Calculated properties

formula & symmetry & case & method & remark & substitution energy [eV] \\
\hline
L12 Ir$_{3}$Ta & Pm$\bar{3}$m & Cd dopant on a Ta site (Cd$_{Ta}$), 1 of 8 replaced & DFT (LDA) & doubtful: it includes the strain energy of another functional's geometry & 3.3 \\
MoSi2-type PdTi$_{2}$ & I4/mmm & Al dopant on a Pd site (Al$_{Pd}$), 1 of 9 replaced & PET-OMat-S (machine-learned potential) & - & 0.7 \\